Calculated properties

## a-SiO₂ with OH coverage of 4.1 nm⁻², Cl atom (in ClOP; bonded to P) of the adsorbed product of the step O-H* + O-POCl2* → (O)2POCl* + HCl (earlier: POCl3 binds at O-H and loses Cl as HCl), adsorbed at a surface density of 0.69 × 10¹⁴ per cm²
r²SCAN+rVV10 results
remark: one small patch, and a learned potential made the glass; the surface is metastable, as it has a lower form; the product may have lower forms
bond length Cl-P: 2.00 Å
height above the adsorbate-free surface's top heavy atom: 1.9 Å